Formula, Space group, Functional, Volume [Å³/atom]
intermetallic Ta2NbPt, "Fm-3m, No. 225", DFT (r2SCAN), 17.0